Compound  Space group  System  Functional  Remark  Maximum atom-resolved spin moment [Bohr magnetons]
KLaTi2O6  P4/mmm  N substituting for O (site 2 of 3), 16.7% N  LDA  doubtful  0.450